r2SCAN gives Fr$_2$K$_4$O$_5$Zn$_2$ (C2/m) a mean net atomic charge of Fr from Bader analysis of 0.79 e, a mean net atomic charge of K from Bader analysis of 0.80 e, a mean net atomic charge of Zn from Bader analysis of 1.06 e and a mean net atomic charge of O from Bader analysis of -1.38 e.

r2SCAN+rVV10 gives BaAg2Bi2 (I4/mmm) a mean net atomic charge of Ba from Bader analysis of 1.31 e, a mean net atomic charge of Ag from Bader analysis of -0.19 e and a mean net atomic charge of Bi from Bader analysis of -0.47 e.

r2SCAN predicts that Cr$_3$Mn$_3$Ni$_{16}$Si$_7$ (R3m) has a mean net atomic charge of Cr from Bader analysis of 0.83 e, a mean net atomic charge of Mn from Bader analysis of 0.81 e, a mean net atomic charge of Ni from Bader analysis of -0.48 e and a mean net atomic charge of Si from Bader analysis of 0.40 e.

r2SCAN gives HfTiCSe (P-6m2) a mean net atomic charge of Hf from Bader analysis of 1.81 e, a mean net atomic charge of Ti from Bader analysis of 1.61 e, a mean net atomic charge of C from Bader analysis of -2.17 e and a mean net atomic charge of Se from Bader analysis of -1.25 e.

r2SCAN predicts that HfNb$_2$Zn (P4/mmm) has a mean net atomic charge of Hf from Bader analysis of 1.04 e, a mean net atomic charge of Nb from Bader analysis of -0.05 e and a mean net atomic charge of Zn from Bader analysis of -0.94 e.

r2SCAN predicts that CuHfTiZn (F$\bar{4}$3m) has a mean net atomic charge of Hf from Bader analysis of 1.27 e, a mean net atomic charge of Ti from Bader analysis of 1.12 e, a mean net atomic charge of Cu from Bader analysis of -1.24 e and a mean net atomic charge of Zn from Bader analysis of -1.14 e.

r2SCAN+rVV10 predicts that CdCl$_3$In (Pnma) has a mean net atomic charge of Cd from Bader analysis of 1.21 e, a mean net atomic charge of In from Bader analysis of 0.81 e and a mean net atomic charge of Cl from Bader analysis of -0.67 e.

r2SCAN predicts that Ni$_4$Pu (C2/m) has a mean net atomic charge of Pu from Bader analysis of 1.25 e and a mean net atomic charge of Ni from Bader analysis of -0.31 e.

r2SCAN+rVV10 gives C$_{18}$H$_{12}$F$_4$N$_2$S$_2$ (P2$_1$/c) a mean net atomic charge of C from Bader analysis of 0.20 e, a mean net atomic charge of H from Bader analysis of 0.08 e, a mean net atomic charge of N from Bader analysis of -1.22 e, a mean net atomic charge of S from Bader analysis of 0.27 e and a mean net atomic charge of F from Bader analysis of -0.68 e.

r2SCAN predicts that Li4InRh3O8 (R-3m) has a mean net atomic charge of Li from Bader analysis of 0.91 e, a mean net atomic charge of In from Bader analysis of 1.89 e, a mean net atomic charge of Rh from Bader analysis of 1.28 e and a mean net atomic charge of O from Bader analysis of -1.17 e.

r2SCAN predicts that neodymium heptatantalate (P$\bar{6}$c2) has a mean net atomic charge of Nd from Bader analysis of 2.31 e, a mean net atomic charge of Ta from Bader analysis of 3.07 e and a mean net atomic charge of O from Bader analysis of -1.25 e.

r2SCAN gives AsGePZn (R3m) a mean net atomic charge of Zn from Bader analysis of 0.63 e, a mean net atomic charge of Ge from Bader analysis of 0.55 e, a mean net atomic charge of As from Bader analysis of -0.43 e and a mean net atomic charge of P from Bader analysis of -0.75 e.

r2SCAN predicts that Sc$_5$Te (P4/mmm) has a mean net atomic charge of Te from Bader analysis of -1.60 e.

r2SCAN gives Zr3Mn8Zn (P3m1) a mean net atomic charge of Zr from Bader analysis of 1.20 e, a mean net atomic charge of Mn from Bader analysis of -0.42 e and a mean net atomic charge of Zn from Bader analysis of -0.26 e.

r2SCAN+U predicts that K$_2$Np$_2$O$_7$ (Imma) has a mean net atomic charge of K from Bader analysis of 0.88 e, a mean net atomic charge of Np from Bader analysis of 2.87 e and a mean net atomic charge of O from Bader analysis of -1.07 e.

r2SCAN predicts that InPd$_{14}$Te (P4/mmm) has a mean net atomic charge of Pd from Bader analysis of -0.10 e, a mean net atomic charge of In from Bader analysis of 0.87 e and a mean net atomic charge of Te from Bader analysis of 0.46 e.

r2SCAN gives Cr$_4$MoPt (F$\bar{4}$3m) a mean net atomic charge of Mo from Bader analysis of 0.30 e, a mean net atomic charge of Cr from Bader analysis of 0.26 e and a mean net atomic charge of Pt from Bader analysis of -1.32 e.

r2SCAN+U gives Mg$_{30}$MnO$_{32}$V (P4/mmm) a mean net atomic charge of Mg from Bader analysis of 1.74 e, a mean net atomic charge of Mn from Bader analysis of 1.46 e, a mean net atomic charge of V from Bader analysis of 1.45 e and a mean net atomic charge of O from Bader analysis of -1.73 e.

r2SCAN+rVV10 predicts that PSSe$_3$Y (P$\bar{1}$) has a mean net atomic charge of Y from Bader analysis of 1.98 e, a mean net atomic charge of P from Bader analysis of 0.85 e, a mean net atomic charge of Se from Bader analysis of -0.65 e and a mean net atomic charge of S from Bader analysis of -0.87 e.

r2SCAN predicts that Cu$_4$Ni$_4$Rh (I4/mmm) has a mean net atomic charge of Ni from Bader analysis of 0.03 e, a mean net atomic charge of Rh from Bader analysis of -0.33 e and a mean net atomic charge of Cu from Bader analysis of 0.05 e.

r2SCAN+rVV10 gives C$_{15}$H$_{16}$O$_3$S (Pc) a mean net atomic charge of C from Bader analysis of 0.08 e, a mean net atomic charge of H from Bader analysis of 0.07 e, a mean net atomic charge of O from Bader analysis of -1.22 e and a mean net atomic charge of S from Bader analysis of 1.30 e.

r2SCAN gives In$_4$MgSn$_3$ (Immm) a mean net atomic charge of Mg from Bader analysis of 1.51 e, a mean net atomic charge of In from Bader analysis of -0.12 e and a mean net atomic charge of Sn from Bader analysis of -0.35 e.

r2SCAN predicts that Ga$_5$InLa$_{12}$ (Immm) has a mean net atomic charge of La from Bader analysis of 0.85 e, a mean net atomic charge of In from Bader analysis of -2.07 e and a mean net atomic charge of Ga from Bader analysis of -1.63 e.

r2SCAN predicts that Au$_2$NbPd$_9$ (P4/mmm) has a mean net atomic charge of Nb from Bader analysis of 1.58 e, a mean net atomic charge of Pd from Bader analysis of -0.13 e and a mean net atomic charge of Au from Bader analysis of -0.18 e.